* ordered Cd₀.₂₅Zn₀.₇₅S₀.₇₅Se₀.₂₅ (No. 8), ε_biax = +1.6% in the (001) plane, all other strains zero: r²SCAN frequency of the lowest Γ-point optical mode (negative values denote imaginary frequencies) 55.02 cm-1, ⟨ε∞⟩ 5.644, orientationally averaged refractive index in the long-wavelength limit 2.376
* WCrS2Se2 (P3m1), -3% biaxial strain in the (0001) plane, other dimensions held: PBE+D3(BJ) frequency of the lowest Γ-point optical mode (negative values denote imaginary frequencies) 36.44 cm-1
* Ga₃AsSb₂ (No. 119): PBE frequency of the lowest Γ-point optical mode (negative values denote imaginary frequencies) 51.62 cm-1
* sodium lutetium sulfide (No. 166), +4.5% [11̄00] uniaxial strain: PBEsol frequency of the lowest Γ-point optical mode (negative values denote imaginary frequencies) 111.3 cm-1
* AgLi₃ (No. 225), ε_biax = +2.4% in the (001) plane, all other strains zero: r²SCAN frequency of the lowest Γ-point optical mode (negative values denote imaginary frequencies) 155.4 cm-1
* niobium dioxide (No. 136), using the RuO₂ cell parameters: MACE-MPA-0 (machine-learned potential) frequency of the lowest Γ-point optical mode (negative values denote imaginary frequencies) -124.4 cm-1
* ScInGaN3 (Imm2): PET-OMat-S (machine-learned potential) frequency of the lowest Γ-point optical mode (negative values denote imaginary frequencies) 114.5 cm-1
* SnSi7 (R3), at 1.5 GPa: PBEsol frequency of the lowest Γ-point optical mode (negative values denote imaginary frequencies) 47.65 cm-1
* aluminum arsenide (No. 186), using the AlP cell parameters: PBEsol frequency of the lowest Γ-point optical mode (negative values denote imaginary frequencies) 44.95 cm-1, ⟨ε∞⟩ 9.184, orientationally averaged refractive index in the long-wavelength limit 3.031, birefringence Δn (ne − no) 0.072; vs observed: unstrained AlAs (F-43m): electronic permittivity 8.16 (300 K); unstrained AlAs (zincblende, F-43m): refractive index 3.3 (wavelength between 540 and 590 nm)
* titanium orthosilicate (No. 65), +1% (001) biaxial strain: PET-OMat-S (machine-learned potential) frequency of the lowest Γ-point optical mode (negative values denote imaginary frequencies) 70.20 cm-1
* InAl3P2Sb2 (R3m): SevenNet-0 (machine-learned potential) frequency of the lowest Γ-point optical mode (negative values denote imaginary frequencies) 38.69 cm-1
* Al₂ScGaO₆ (No. 121): PBEsol frequency of the lowest Γ-point optical mode (negative values denote imaginary frequencies) -316.3 cm-1
* ordered GaTe₀.₅Se₀.₅, sheet, biaxially strained in plane by +1%: revPBE frequency of the lowest Γ-point optical mode (negative values denote imaginary frequencies) 44.09 cm-1
* HfMoZr₂Si₄ (No. 6): PET-OMat-S (machine-learned potential) frequency of the lowest Γ-point optical mode (negative values denote imaginary frequencies) 126.5 cm-1
* ordered MgZr₀.₅Ti₀.₅S₃ (No. 146), -2% [112̄0] uniaxial strain: PBE frequency of the lowest Γ-point optical mode (negative values denote imaginary frequencies) 89.76 cm-1
* ordered WSe₁.₇₅Te₀.₂₅ (No. 8): PET-OMat-S+D3(BJ) (machine-learned potential) frequency of the lowest Γ-point optical mode (negative values denote imaginary frequencies) 21.09 cm-1
* MoSi₃C₄ (No. 156): PET-OMAD-S (machine-learned potential) frequency of the lowest Γ-point optical mode (negative values denote imaginary frequencies) 57.21 cm-1
* HgLiP (No. 216): PBE frequency of the lowest Γ-point optical mode (negative values denote imaginary frequencies) 141.0 cm-1
* Sn₂NiCo₂S₂ (No. 12): MACE-MPA-0 (machine-learned potential) frequency of the lowest Γ-point optical mode (negative values denote imaginary frequencies) 64.15 cm-1
* lithium metathioborate (No. 160): MACE-MPA-0 (machine-learned potential) frequency of the lowest Γ-point optical mode (negative values denote imaginary frequencies) 108.1 cm-1
* ordered Mg₀.₅Zn₀.₅Se (No. 160), under an applied pressure of 1.5 GPa: PBEsol frequency of the lowest Γ-point optical mode (negative values denote imaginary frequencies) 48.92 cm-1
* Sn5C3 (P-43m): PET-OMat-S (machine-learned potential) frequency of the lowest Γ-point optical mode (negative values denote imaginary frequencies) 68.19 cm-1
* ordered Cd₀.₅Zn₀.₅S (No. 115): PET-MAD-S 1.6 (machine-learned potential) frequency of the lowest Γ-point optical mode (negative values denote imaginary frequencies) 68.94 cm-1
* MoW₂Si₆ (No. 21), ε_biax = -3% in the (010) plane, all other strains zero: PET-OMAD-S (machine-learned potential) frequency of the lowest Γ-point optical mode (negative values denote imaginary frequencies) 157.7 cm-1